Crystal; Symmetry; System; Method; Remark; Result
SrCa₅Ag₆; P2/m; neutral vacant Ca site (Va(Ca)) (site 2 of 3), 24-atom cell, from the pure elements; r2SCAN+rVV10+SOC; doubtful: it includes the strain energy of another functional's geometry; ΔEf 0.89 eV
ZrGe₂N₄; Cc; In dopant on a Zr site (In(Zr)), 16.7% In; r2SCAN+D3(BJ); -; "cell spin magnetic moment 1 Bohr magnetons; max. atomic spin moment ms 0.541 Bohr magnetons"
Cu₃Ga₃Se₂Te₄; C2; Ni dopant on a Cu site (Ni(Cu)) (site 1 of 3), 1 in 6; r²SCAN; -; "a-axis length 35.49 Å; b lattice parameter 5.912 Å; c lattice constant 5.880 Å; mean distance between the dopant and its 4 nearest neighbours 2.471 Å; per-atom volume change ΔV/V0 -0.364 %"
Sc₄Si₃; I4̄3d; -; TM; -; density of states within about 0.4 eV of the Fermi energy 0.501 states/eV per atom